DFT results

HSE12 predicts that the (100) surface of Pb$_{3}$Sn$_{2}$Se$_{2}$Te$_{3}$ (C2/m) (19.1 Å thick) has an EA of 3.92 eV.

DFT (PBEsol) predicts that MgNi (P6$_{3}$/mmc) has a density of states within about 0.4 eV of the Fermi energy of 0.768 states/eV per atom.

vdW-DF2 predicts that the (100) surface of Fe$_{2}$PtNi (I-4m2) (3.7 Å thick) has a density of states within about 0.2 eV of the Fermi energy of 1.004 states/eV per atom, a spin polarisation of the electronic states near the Fermi level of -59.35 % and a maximum local spin moment of 3.084 Bohr magnetons.

DFT (PBEsol) gives Li2Ba2ZrS5 (C2/m) a speed of sound (shear waves, polycrystal) of 2.574 km/s and a Debye temperature (elastic) of 301.5 K.

r2SCAN meta-GGA gives Mg substituting for Zn in Sr2ZnSi2O7 (P-421m) (1 in 4) a substitution energy E$_{sub}$ of -2.71 eV.

r2SCAN+rVV10 predicts that the (11-20) surface of Ta2RuNiSi2 (R3m) (8.1 Å film) has a surface formation energy of 2.84 J/m².

r2SCAN+SOC predicts that substitutional Mo on the Ti site (Mo$_{\mathrm{Ti}}$) (site 2 of 3) in Ti$_{3}$WAl$_{2}$C$_{2}$ (P3m1) (site fraction 1/12) has a density of states within about 0.4 eV of the Fermi energy of 0.415 states/eV per atom.

vdW-DF-cx gives RuCoCu2 (P4/mmm) a density of states within about 0.4 eV of the Fermi energy of 1.220 states/eV per atom, a spin polarisation of the electronic states near the Fermi level of -35.18 % and a maximum local spin moment of 1.715 Bohr magnetons.

r2SCAN meta-GGA predicts that neutral Ga on the Hf site (Ga$_{\mathrm{Hf}}$) (next to 10 Cu, 2 Ga and 2 Hf) in Hf$_{2}$Cu$_{3}$Ga (Fmmm) (supercell of 36 atoms) has a density of states within about 0.4 eV of the Fermi energy of 0.598 states/eV per atom.

rVV10 gives Ga6Se5S (Cm) an effective mass of electrons of 0.08 m_0.

HSE12 gives the (11-20) surface of LaCuS$_{2}$ (P3m1) (12.1 Å thick) an ionization energy of 4.85 eV.

DFT (PBEsol) gives SrCrF$_{6}$ (R-3m) a theoretical band gap of 0.00 eV.

HISS+SOC gives the (11-20) surface of CsO$_{3}$Br (R3m) (12.9 Å thick) a theoretical E$_{g}$ (direct) of 6.743 eV.

rVV10 gives substitutional Pd on the Ni site (Pd$_{\mathrm{Ni}}$) (11-fold site) in YNi$_{2}$Zn (Pmma) (25% Pd substitution) a density of states within about 0.4 eV of the Fermi energy of 0.699 states/eV per atom.

PET-OMat-S (machine-learned potential) predicts that BaCa$_{5}$As$_{6}$ (Amm2) has a VRH shear modulus G of 20.90 GPa, a polycrystalline Young's modulus (Hill) of 53.56 GPa, a maximum zone-centre phonon frequency ω$_{max}$ of the modelled cell of 250.1 cm⁻¹, a ΔH$_{mix}$ relative to CaAs (P-62m) and BaAs (P-62m) of 38.16 meV atom⁻¹, a ν (Hill average) of 0.281 and a longitudinal sound velocity v$_{l}$ (polycrystalline) of 4.245 km/s.

SG4 predicts that the (11-20) surface of ZrHgS2 (R-3m) (3.6 Å film) has an EA of 4.56 eV.

r2SCAN meta-GGA gives VW2Fe4Ga (Pmmm) (remark: doubtful) a ν (Hill average) of 0.296, a longitudinal sound velocity v$_{l}$ (polycrystalline) of 4.491 km/s, a speed of sound (shear waves, polycrystal) of 2.417 km/s and a Debye temperature (elastic) of 339.6 K.

PET-OMat-S (machine-learned potential) gives substitutional W on the Ta site (W$_{\mathrm{Ta}}$) (site 4 of 4) in Ta$_{4}$Cr$_{2}$C$_{3}$ (P3m1) (site fraction 1/16) a substitution energy E$_{sub}$ of 0.54 eV.

MS-PBEl gives Ti$_{3}$Pt$_{2}$NiSi$_{3}$ (P3m1) (remark: doubtful: it includes the strain energy of another functional's geometry) an E$_{f}$ of -0.88 eV atom⁻¹.

v2-sregTM gives a neutral P vacancy in Ba2HgPSb (P-1) (30-atom cell) a theoretical maximum gap around the Fermi energy of 0.475 eV and a theoretical ε(lowest unoccupied) − ε(highest occupied) of 0.000 eV.

SevenNet-0 (machine-learned potential) predicts that substitutional Cd on the Al site (Cd$_{\mathrm{Al}}$) (12-fold site) in Co$_{5}$Al$_{6}$ (C2/m) (site fraction 1/18) has a substitution energy E$_{sub}$ of 1.96 eV.

DFT (PBEsol) predicts that the (11-20) surface of FeNi$_{6}$ (R-3) (9.8 Å thick) has a surface formation energy of 2.83 J/m².

HISS gives the neutral O self-interstitial (O$_{\mathrm{i}}$) in Y$_{6}$ZrO$_{12}$ (R-3) (supercell of 38 atoms) a density of states within about 0.4 eV of the Fermi energy of 0.463 states/eV per atom.

PET-OMat-S (machine-learned potential) predicts that MnFeZnAl (Pmmm) has a VRH shear modulus G of 64.46 GPa, a polycrystalline Young's modulus (Hill) of 164.3 GPa, a ΔH$_{mix}$ relative to Fe$_{2}$ZnAl (P4/mmm) and Mn$_{2}$ZnAl (P4/mmm) of -14.03 meV atom⁻¹, a ν (Hill average) of 0.275, a longitudinal sound velocity v$_{l}$ (polycrystalline) of 5.648 km/s and a speed of sound (shear waves, polycrystal) of 3.149 km/s.

TM gives substitutional Nb on the Ti site (Nb$_{\mathrm{Ti}}$) in Ti$_{2}$W (P-3m1) (site fraction 1/36) (remark: doubtful: it includes the strain energy of another functional's geometry) a substitution energy E$_{sub}$ of -0.12 eV.

DFT (PBEsol) gives Ag$_{2}$Au$_{2}$GeSb$_{3}$ (P4/mmm) a density of states within about 0.4 eV of the Fermi energy of 0.472 states/eV per atom.

SevenNet-0 (machine-learned potential) gives NaCd$_{7}$O$_{8}$ (P4/mmm) (distant pair) a pair interaction energy (negative = attractive) of 0.849 eV.

DFT (PBEsol) predicts that the (100) surface of SrRuIrSi$_{2}$ (I-4m2) (6.2 Å thick) has a surface formation energy of 1.95 J/m².

HSE06 hybrid DFT predicts that the (100) surface of SrNi$_{2}$Sb$_{2}$ (P4/nmm) (4.5 Å thick) has a workfunction of 3.88 eV.

r2SCAN meta-GGA predicts that a neutral Hg monovacancy (V$_{\mathrm{Hg}}$) in Cd$_{2}$HgSe$_{3}$ (P2$_{1}$) (supercell of 24 atoms) has a mean radial displacement of the defect's first coordination shell (positive outward) of -0.171 Å and a largest host-atom relaxation distance of 0.197 Å.

DFT (PBEsol) predicts that the (010) surface of VCr (Cmmm) (4.1 Å thick) has a density of states within about 0.2 eV of the Fermi energy of 1.591 states/eV per atom.

rMS-RPBEl predicts that the (100) surface of ordered ZnSe$_{0.4}$Te$_{0.6}$ (Imm2) (8.3 Å thick) has an ionization energy of 5.35 eV.